Computed values

Task: estimate the DFT-PBEsol result for CuGdGe (space group P6$_3$/mmc).
Answer: isotropic aggregate V$_S$ 2.630 km/s and elastic-constant Debye temperature T$_D$ 325.8 K